Calculated properties

With LDA + Kubo-Greenwood on PBEsol geometries, we obtain for randomly placed Si atoms on W sites in W2N in I41/amd (12.0 per 100 lattice sites, or 18% of the W sites, atoms at rest, averaged over directions) (remark: not checked against measurements; many defects may have changed form on relaxing; not fully relaxed) a ρ_res of 162 μΩ cm and a ratio of residual resistivity ρ_0 to defect content of 14 μΩ cm per % of sites.

With PBEsol + Kubo-Greenwood, we obtain for random substitution of tantalum by ruthenium in TaC in Fm-3m, No. 225 (6% of Ta sites, equivalent to 2.9 per 100 total lattice sites, no thermal vibrations, isotropic average) (remark: not checked against measurements) a ρ_res of 48.7 μΩ cm and a ratio of residual resistivity ρ_0 to defect content of 17 μΩ cm per % of sites.